1. HfZrTi4V2Si8 (Cmmm): GGA-PBEsol (remark: doubtful: the cell and its end members may not have kept one structure) ZrTi2VSi4–HfTi2VSi4 mixing energy (Pmmm endmembers as reference) 0.183 meV per atom